Simulation summary

We ran SG4 on K3SeO4H (P-43m) and found that its bulk modulus is 24 GPa.